B2GP-PLYP-D3(BJ)//ωB97X-D3(BJ) gives gas-phase SiOI fragmenting into SiI and atomic oxygen (remark: not checked against measurements) a BDE(0 K) of 5.65 eV.
r2SCAN with a full core hole predicts that an O atom (neighbours Ga at 2.01 Å (which has 5 O), In at 2.20 Å (5 O), In at 2.20 Å (5 O), In at 2.27 Å (5 O)) in amorphous indium gallium zinc oxide with an atomic ratio of In:Ga:Zn = 3:1:1 (defect-free, quenched sample 3, 1 eV broadening, energy scale calibrated to ZnO's measured peak) (remark: not checked against measurements; a learned potential made the glass) has an O K-edge XAS peak cross-section (1st of 3 peaks) of 1.01 Mb, an O K-edge absorption cross section at the 2nd of 3 peaks of 0.71 Mb and an O K-edge absorption cross section at the 3rd of 3 peaks of 0.43 Mb.
r2SCAN gives an In atom (bonded to 5 O at 2.06 to 2.22 Å) in amorphous indium gallium oxide with an atomic In:Ga ratio of 1:1 (defect-free, quenched sample 1) (remark: such values missed their lab check, which had only other elements; a learned potential made the glass) a ¹¹⁵In nuclear quadrupole coupling constant (C_Q) of 82 MHz and a quadrupolar asymmetry of 0.51.
transition-state theory on rev-vdW-DF2//r2SCAN+rVV10 predicts that the reaction [C6H6N]* + Hf(MeCp)2Me(OMe) → Me* + [C6H6N]Hf(MeCp)2(OMe) (Hf(MeCp)2Me(OMe) = methoxo(methyl)bis(methylcyclopentadienyl)hafnium) at a full inhibitor layer of aniline (bound by aniline → C6H6N* + ½ H2; 5.4 per nm²) on bare Cu(111) (1.48 nm² cell, gas at 10 Pa) (remark: not checked against measurements; a surface atom is drawn up, over an unknown barrier; an inhibitor lifts off the surface, over an unknown barrier; from a constrained structure, not a true saddle; its electronic state is in doubt; with estimated vibrations) has a k$_{B}$ T² d ln k/dT for the reaction from the adsorbed state at 250 °C of 2.46 eV, a log k (base 10, k in s⁻¹) for the surface reaction from the adsorbed state at 250 °C of -12.2 and a log10 of the reaction probability per impingement at T = 250 °C of -26.7.
r2SCAN+rVV10 gives the reaction RuCpEt(CO)2 → Ru(C5H5)Et(CO)* + CO* (RuCpEt(CO)2 = dicarbonyl(cyclopentadienyl)(ethyl)ruthenium) on W (110), bare (1.13 nm² cell) (remark: this method missed its lab check on barriers; a higher saddle may lie on the way; an unconfirmed saddle) an activation barrier from the adsorbed state of 0.25 eV and a transition-state energy relative to the separated reactants of -4.26 eV.
HISS gives an O vacancy near the interface of HfO$_{2}$/SiO$_{2}$ on Si(001) (2.1 Å into the amorphous SiO2 from interface 2, the first interface of SiO2 with HfO2, at a site bonded to 2 Si) (remark: one site in one model; includes a wider rearrangement of the stack; not converged with the cell's size; the same calculation in HSE06 missed its lab check) an effective Hubbard correlation energy U of the defect at charge +1 of -0.89 eV.
PBE0-D3(BJ)/SMD//B3LYP-D4 with 12 explicit outer waters gives the reaction of [Hg(H$_{2}$O)$_{6}$]²⁺ with C$_{3}$H$_{2}$O$_{4}$²⁻ in water to give [Hg(C$_{3}$H$_{3}$O$_{4}$)(OH)(H$_{2}$O)$_{2}$] and 3 H$_{2}$O (ligand, in any protonation state: malonate) (remark: the same calculation in ωB97M-V/SMD missed its lab check; the method's mean absolute error on like measurements is 2.2 log units) a log10 of the stability constant at 25 °C of 6.2.
r2SCAN ΔSCF on r2SCAN+rVV10 geometries predicts that an O atom (in CO2; bonded to C) of reacted CO2 (inserted into a surface Si-O bond) on amorphous SiO$_{2}$ with 4.1 OH groups/nm² (coverage 0.69 per nm²) (remark: its lab check passed, but had no case like this; one small patch, and a learned potential made the glass; the surface is metastable, as it has a lower form; other products may be lower) has an O 1s core ionization energy (relative to the vacuum level of the surface with no adsorbate, calibrated using one experimental peak) of 538.43 eV, an O 1s binding energy shift relative to the substrate peak of 0.22 eV, an initial-state O 1s chemical shift referenced to the substrate signal of 0.10 eV and a relaxation contribution to the O 1s chemical shift with respect to the substrate peak of 0.12 eV.
r2SCAN with HSE06 band edges gives Te$_{\mathrm{Si}}$ in Si (with the pure elements as reservoirs) (remark: not checked against measurements) an E$_{form}$ (E$_{F}$ at midgap) of 1.76 eV and a defect charge state q (E$_{F}$ at midgap) of 2 e.
ωB97X-D3(BJ) predicts that gaseous GeCl3(OAc)⁻ (doublet, anion of: (acetato)trichlorogermane) has a zero-point energy of 1.494 eV.
r2SCAN-D4//ωB97X-D3(BJ) gives the gas-phase ligand exchange Nb(N(CH3)2)5 + AlH3 → NbH(N(CH3)2)4 + AlH2(N(CH3)2) (remark: not checked against measurements) a ΔH$_{rxn}$ at 298 K of -35.4 kJ mol⁻¹.
r2SCAN predicts that an O atom (bonded to 2 Ga and 1 Zn; 2.60 Å from the defect) at interstitial H (charge -1; as H on metal; nearest metals Zn at 1.7 Å, Zn at 1.7 Å, Zn at 2.6 Å, Ga at 2.6 Å and Zn at 3.4 Å) in amorphous gallium zinc oxide with an atomic Ga:Zn ratio of 1:2 (remark: such values missed their lab check; a learned potential made the glass; usually not the lowest form at this charge) has a ¹⁷O QCC (C_Q) of 4.58 MHz and a quadrupolar asymmetry of 0.75.